Computed values

According to r²SCAN, Hf-site Mo in monoclinic hafnium oxide (charge +2, atom: Hf with 7 O at 2.03 to 2.22 Å, 4.0 Å from the defect) has a ground-state partial charge on hafnium from Bader analysis of 2.67 e and a change in Hf Bader charge relative to the perfect crystal of 0.02 e.